Simulation summary

DFT-r2SCAN predicts that Zr$_6$Al$_2$P (space group P31m, No. 157) has a density of states within about 0.4 eV of the Fermi level of 0.916 states/eV per atom.

DFT-PBEsol predicts that Li substituting for Au in NbAu2 (space group Cmcm) (1 in 24) has a density of states within about 0.4 eV of the Fermi level of 0.655 states/eV per atom.

r2SCAN+SOC gives a neutral Ti$_{Ir}$ center in HfTiIr$_4$Zn$_2$ (space group P4/mmm, No. 123) (32-atom simulation cell) a density of states within about 0.4 eV of the Fermi level of 0.333 states/eV per atom.

HISS gives Sb substituting for Ta in TaNbSi3C5 (space group P3m1) (1 in 4) a density of states within about 0.4 eV of the Fermi level of 0.152 states/eV per atom.

GFN1-xTB (tight binding) predicts that a neutral Ge-on-C antisite (next to 1 C) in GeSi8C3 (space group Pmm2) (24-atom cell) has a density of states within about 0.4 eV of the Fermi level of 0.172 states/eV per atom.

r2SCAN+SOC gives Au$_4$InBi (space group Cmcm, No. 63) (remark: doubtful) a density of states within about 0.4 eV of the Fermi level of 0.384 states/eV per atom.

DFT-HSE06 predicts that a neutral N interstitial in La2Cr2C3 (space group C2/m) (28-atom cell) has a density of states within about 0.4 eV of the Fermi level of 0.430 states/eV per atom.

DFT-PBEsol predicts that a neutral Li$_{Mo}$ center in layered LiMoO$_2$ (space group R$\bar{3}$m, No. 166) (28-atom simulation cell) has a density of states within about 0.4 eV of the Fermi level of 0.209 states/eV per atom.

DFT-HSE06 predicts that a Zn$_{Al}$ center in nickel monoaluminide (NiAl) (space group I4$_1$/amd, No. 141) (1 out of 18) has a density of states within about 0.4 eV of the Fermi level of 0.190 states/eV per atom.

OFR2 predicts that a neutral V$_{Ir}$ center (next to 8 Ir and 5 Si) in Ir$_3$CoSi$_2$ (space group Pmc2$_1$, No. 26) (24-atom simulation cell) has a density of states within about 0.4 eV of the Fermi level of 0.620 states/eV per atom, a spin polarisation near the Fermi level of -14.11 %, a net spin moment of the cell of 4.566 μB and a largest spin moment on one atom of 1.231 μB.

DFT-r2SCAN predicts that an Ag$_{Cu}$ center in copper(II) oxide (CuO) (space group I4/m, No. 87) (1 out of 16) has a density of states within about 0.4 eV of the Fermi level of 0.502 states/eV per atom.

r2SCAN+D3(BJ) gives Ca$_2$MgZn$_4$Ge$_3$ (space group P$\bar{4}$m2, No. 115) a density of states within about 0.4 eV of the Fermi level of 0.196 states/eV per atom.

DFT-r2SCAN predicts that Sr$_2$Pd$_5$P$_2$ (space group P4/mmm, No. 123) has a density of states within about 0.4 eV of the Fermi level of 0.354 states/eV per atom.

DFT-PBEsol predicts that Nb$_4$C$_2$SiGe (space group P$\bar{6}$m2, No. 187) has a density of states within about 0.4 eV of the Fermi level of 0.396 states/eV per atom.

DFT-r2SCAN predicts that a neutral Mg$_{Al}$ center in CaMgAl (space group C2/m, No. 12) (36-atom simulation cell) has a density of states within about 0.4 eV of the Fermi level of 0.524 states/eV per atom.

DFT-PBEsol predicts that a neutral V$_{Cr}$ center (site 2 of 4) in Ta$_3$Cr$_8$Ga (space group P3m1, No. 156) (36-atom simulation cell) has a density of states within about 0.4 eV of the Fermi level of 0.910 states/eV per atom.

DFT-PBEsol predicts that an Au$_{Ni}$ center (site 1 of 3) in Cr$_3$Ni$_5$ (space group Cmmm, No. 65) (1 out of 20) (remark: doubtful) has a density of states within about 0.4 eV of the Fermi level of 1.224 states/eV per atom, a spin polarisation near the Fermi level of 34.16 %, a net spin moment of the cell of 8.646 μB and a largest spin moment on one atom of 1.708 μB.

HSE12 gives a Co$_{Sn}$ center in A15 Ta$_3$Sn (12.5% Co substitution) a density of states within about 0.4 eV of the Fermi level of 0.706 states/eV per atom.

DFT-r2SCAN predicts that a Zr$_{Sc}$ center in SrScPt$_2$In (space group I$\bar{4}$m2, No. 119) (1 out of 5) has a density of states within about 0.4 eV of the Fermi level of 0.640 states/eV per atom.

DFT-PBEsol gives Mg$_6$Zr$_3$Sc$_5$ (space group Amm2, No. 38) a density of states within about 0.4 eV of the Fermi level of 0.847 states/eV per atom.

DFT-r2SCAN predicts that a neutral C vacancy (next to 4 Nb and 2 Ta) in TiNb4TaC6 (space group P1) (36-atom cell) has a density of states within about 0.4 eV of the Fermi level of 0.324 states/eV per atom.

DFT-r2SCAN predicts that a Pt$_{Co}$ center (next to 7 Co, 6 Ge and 1 Ni) in Co$_5$Ni$_2$Ge$_4$ (space group P3m1, No. 156) (1 out of 15) has a density of states within about 0.4 eV of the Fermi level of 0.589 states/eV per atom, a spin polarisation near the Fermi level of -26.26 % and a largest spin moment on one atom of 1.996 μB.

BEEF-vdW gives a Hf$_{Ba}$ center (5-fold site) in Ba$_4$Au$_3$ (space group P$\bar{1}$, No. 2) (1 out of 20) a density of states within about 0.4 eV of the Fermi level of 0.820 states/eV per atom.

MS-PBEl predicts that As substituting for Ge in Y5Ge3 (space group P63/mcm) (1 in 12) has a density of states within about 0.4 eV of the Fermi level of 0.575 states/eV per atom.

DFT-PBEsol gives a neutral Mn vacancy in TaNbMoMn (space group F-43m) (32-atom cell) a density of states within about 0.4 eV of the Fermi level of 0.747 states/eV per atom.

HSE12s gives a Cu$_{Mg}$ center in MgTiZn (space group P4/nmm, No. 129) (1 out of 8) a density of states within about 0.4 eV of the Fermi level of 0.468 states/eV per atom.

r2SCAN-L gives S substituting for O (site 4 of 6) in Ca2AgTeO6 (space group P1) (1 in 18) a density of states within about 0.4 eV of the Fermi level of 0.266 states/eV per atom.

rMS-RPBEl predicts that an Au$_{Cu}$ center in Nb$_2$Ni$_9$Cu (space group P4/mmm, No. 123) (1 out of 4) has a density of states within about 0.4 eV of the Fermi level of 0.651 states/eV per atom.

DFT-PBEsol predicts that PdPtGe (space group I$\bar{4}$m2, No. 119) has a density of states within about 0.4 eV of the Fermi level of 0.299 states/eV per atom.

DFT-r2SCAN predicts that a neutral Kr interstitial in La3Se2S (space group P-3m1) (24-atom cell) has a density of states within about 0.4 eV of the Fermi level of 0.527 states/eV per atom.

r2SCAN+SOC predicts that fcc copper has a density of states within about 0.4 eV of the Fermi level of 0.288 states/eV per atom.

TASK predicts that TaVB$_2$ (space group Pm, No. 6) has a density of states within about 0.4 eV of the Fermi level of 0.251 states/eV per atom.